First-principles data

At the r2SCAN+rVV10 level, orthorhombic bromine nitrate in P212121, orthorhombic shows a volumetric mass density of 2.84 g/cm³, a formation energy with respect to competing phases of 69 meV/atom and a cohesive energy E_c of 3.05 eV atom⁻¹.
According to r²SCAN, L12 TaRh3 in Pm-3m has a volumetric mass density of 14.10 g/cm³, a formation energy with respect to competing phases of -104 meV/atom, a cohesive energy E_c of 6.72 eV atom⁻¹ and a D(E_F) of 0.47 per eV per atom.
According to r2SCAN+U, monoclinic Li3 Mg1 Nb1 O5 in C2/c, monoclinic has a volumetric mass density of 3.96 g/cm³.
At the r2SCAN+rVV10 level, orthorhombic Hg1 S4 Si1 Sr1 in Ama2, orthorhombic shows a volumetric mass density of 4.43 g/cm³, a formation energy with respect to competing phases of -17 meV/atom and a cohesive energy E_c of 4.00 eV atom⁻¹.
At the r²SCAN level, tetragonal Ba5 Sb3 in P4/mmm, tetragonal (no spin) shows a volumetric mass density of 4.83 g/cm³, a cohesive energy E_c of 3.35 eV atom⁻¹ and a D(E_F) of 0.254 per eV per atom. When Ba5 Sb3 (Mn5Si3 type, P63/mcm) is measured, the density is 5.25 g/cm³ (X-ray diffraction).
At the PBE level, CsTlBa2I6 in Pmn21 shows a volumetric mass density of 4.24 g/cm³, a formation energy with respect to competing phases of 18 meV/atom and a cohesive energy E_c of 2.97 eV atom⁻¹.
At the r2SCAN+U level, cubic Ba2 Mn1 O6 Po1 in Fm-3m, cubic shows a volumetric mass density of 7.43 g/cm³ and a formation energy with respect to competing phases of 26 meV/atom.
At the r2SCAN+rVV10 level, monoclinic F12 Sr1 Ta2 in P2/m, monoclinic shows a volumetric mass density of 4.53 g/cm³, a formation energy with respect to competing phases of 44 meV/atom and a cohesive energy E_c of 5.62 eV atom⁻¹.
According to r²SCAN, BaPd5Al3 in Cmcm has a volumetric mass density of 7.32 g/cm³, a formation energy with respect to competing phases of 81 meV/atom, a cohesive energy E_c of 4.45 eV atom⁻¹ and a D(E_F) of 0.42 per eV per atom.
At the r²SCAN level, tetragonal Ba1 Mn1 Ni1 P2 in P4/nmm, tetragonal shows a volumetric mass density of 5.24 g/cm³, a formation energy with respect to competing phases of 8 meV/atom, a cohesive energy E_c of 4.30 eV atom⁻¹ and a D(E_F) of 0.40 per eV per atom.
At the PBE level, CuCr2B2O10 in C2 shows a volumetric mass density of 2.68 g/cm³ and a cohesive energy E_c of 5.45 eV atom⁻¹.
At the PBE level, Rb2MgBeF6 in Fm-3m shows a volumetric mass density of 4.18 g/cm³, a formation energy with respect to competing phases of 223 meV/atom and a cohesive energy E_c of 4.35 eV atom⁻¹.
According to r²SCAN, rhombohedral Er4 O9 Ra3 in R3, rhombohedral has a volumetric mass density of 9.11 g/cm³ and a formation energy with respect to competing phases of -40 meV/atom.
According to r²SCAN, rhombohedral As1 Ta2 Te2 in R3m, rhombohedral has a volumetric mass density of 9.58 g/cm³, a formation energy with respect to competing phases of 30 meV/atom, a cohesive energy E_c of 5.14 eV atom⁻¹ and a D(E_F) of 0.50 per eV per atom.
At the r2SCAN+U level, hexagonal rubidium manganese fluoride in P63/mmc, hexagonal shows a volumetric mass density of 3.78 g/cm³ and a formation energy with respect to competing phases of 123 meV/atom. Experimentally, RbMnF3 (Pm-3m) has a density of 4.3 g/cm³ (298 K, X-ray density).
According to r2SCAN+rVV10, tetragonal thallium monosulfide in I4/mcm, tetragonal has a volumetric mass density of 7.61 g/cm³, a formation energy with respect to competing phases of -1 meV/atom and a cohesive energy E_c of 3.04 eV atom⁻¹. In the lab, it shows a density of 7.62 g/cm³ (tetragonal).
At the LDA level, LaZnGa in Pnma shows a volumetric mass density of 7.28 g/cm³ and a D(E_F) of 0.37 per eV per atom.
According to r²SCAN, Sc2BC2 in I4/mmm has a volumetric mass density of 3.50 g/cm³, a formation energy with respect to competing phases of -27 meV/atom and a D(E_F) of 0.35 per eV per atom.
At the r²SCAN level, tetragonal B4 Ru2 Tc2 Th1 in P-4, tetragonal shows a volumetric mass density of 9.74 g/cm³, a formation energy with respect to competing phases of 38 meV/atom, a cohesive energy E_c of 6.71 eV atom⁻¹ and a D(E_F) of 0.67 per eV per atom.
According to r²SCAN, orthorhombic Al3 Fe2 Th1 in Cmmm, orthorhombic has a volumetric mass density of 6.86 g/cm³, a formation energy with respect to competing phases of 50 meV/atom, a cohesive energy E_c of 4.65 eV atom⁻¹ and a D(E_F) of 0.41 per eV per atom.
According to PBE, tetragonal Ni1 Pt1 S2 in P42/m, tetragonal has a volumetric mass density of 8.19 g/cm³, a cohesive energy E_c of 4.47 eV atom⁻¹ and a D(E_F) of 0.19 per eV per atom.
At the r2SCAN+U level, orthorhombic Fe2 Li1 O6 P1 in C222, orthorhombic shows a volumetric mass density of 4.16 g/cm³ and a formation energy with respect to competing phases of 57 meV/atom.
According to r2SCAN+rVV10, HgAu2SnSe4 in I-4 has a volumetric mass density of 7.68 g/cm³ and a cohesive energy E_c of 3.03 eV atom⁻¹.
At the PBE level, orthorhombic Co1 Ge2 Ta7 in Cmc21, orthorhombic shows a volumetric mass density of 14.21 g/cm³, a formation energy with respect to competing phases of 140 meV/atom, a cohesive energy E_c of 7.09 eV atom⁻¹ and a D(E_F) of 0.78 per eV per atom.